fluorinated bixbyite Y2O3(111) with 3.1 F/nm², reaction Y(NMe2)2* + F* → Y vacancy + YF(NMe2)2(g) at a top Y atom (originally bonded to 3 O and 3 F), cell area 1.94 nm² by HSE06-D3(BJ)//r²SCAN+rVV10 (remark: not checked against measurements; a state may be metastable) → desorption energy of the etching product 7.43 eV
B absorbed interstitially beneath the Al-terminated (110) surface of γ-phase TiAl, indices of the four-atom cell, 1.5 B atoms/nm², most stable site 2.15 to 5 Å deep by BEEF-vdW on rescaled rev-vdW-DF2 geometries (remark: the same calculation in rev-vdW-DF2 missed its lab check on pure metals) → ΔE_abs for BH3(g) → B(abs) + 3/2 H2(g) (negative if exothermic) -0.59 eV, energy difference ΔE with respect to B at the surface adsorption site -0.39 eV